{"formula": "TaMo3W4B4", "sg": "Amm2, orthorhombic", "xc": "PBEsol", "density of states within about 0.4 eV of the Fermi energy [states/eV per atom]": 0.531}
{"formula": "TaRu2RhAl2", "sg": "P4mm, tetragonal", "case": "neutral point defect Vac_Ru (site 3 of 4), supercell size: 48 atoms", "xc": "r2SCAN", "density of states within about 0.4 eV of the Fermi energy [states/eV per atom]": 0.508}
{"formula": "TiCo2Al3", "sg": "P4/mmm, tetragonal", "case": "point defect Pb_Al (8-fold site), 1 in every 12 substituted", "xc": "vdW-DF3-opt2", "density of states within about 0.4 eV of the Fermi energy [states/eV per atom]": 0.679}
{"formula": "hafnium disilicide (HfSi2)", "sg": "C2/c, monoclinic", "case": "point defect Co_Si (next to 4 Hf and 4 Si), 1 in every 20 substituted", "xc": "r2SCAN", "density of states within about 0.4 eV of the Fermi energy [states/eV per atom]": 0.313}
{"formula": "AgPd5Al9", "sg": "R3, rhombohedral", "xc": "r2SCAN+SOC", "density of states within about 0.4 eV of the Fermi energy [states/eV per atom]": 0.206}
{"formula": "Ti2VB2", "sg": "P4/mbm, tetragonal", "xc": "LAK", "density of states within about 0.4 eV of the Fermi energy [states/eV per atom]": 0.840}
{"formula": "TiCoAl5", "sg": "P4/mmm, tetragonal", "case": "neutral point defect Co_Al (11-fold site), supercell size: 28 atoms", "xc": "r2SCAN", "density of states within about 0.4 eV of the Fermi energy [states/eV per atom]": 0.441}
{"formula": "In9SnBi2", "sg": "P4/mmm, tetragonal", "case": "neutral point defect Sn_Bi, supercell size: 24 atoms", "xc": "AM05", "remark": "doubtful: the cells may differ in a second way, such as a distortion that only some of them made, so their differences needn't come from the stated change", "density of states within about 0.4 eV of the Fermi energy [states/eV per atom]": 0.480}
{"formula": "CsCu4Se3", "sg": "P4/mmm", "xc": "LDA", "density of states within about 0.4 eV of the Fermi energy [states/eV per atom]": 0.489}
{"formula": "La2Ru3RhGe4", "sg": "P-4m2", "case": "neutral La interstitial, 30-atom cell", "xc": "r2SCAN", "density of states within about 0.4 eV of the Fermi energy [states/eV per atom]": 0.428}
{"formula": "Rh3CoNi12", "sg": "P4/mmm, tetragonal", "case": "point defect Pt_Ni (site 2 of 5), 8.33% Pt-doped", "xc": "r2SCAN+rVV10", "density of states within about 0.4 eV of the Fermi energy [states/eV per atom]": 1.078, "spin polarization near E_F [%]": -64.58, "total spin magnetic moment of the cell [Bohr magnetons]": 14.24, "maximum atom-resolved spin moment [Bohr magnetons]": 2.072}
{"formula": "CaRhSiN", "sg": "P4/nmm", "case": "neutral Si vacancy, 32-atom cell", "xc": "optB86b-vdW", "density of states within about 0.4 eV of the Fermi energy [states/eV per atom]": 0.237}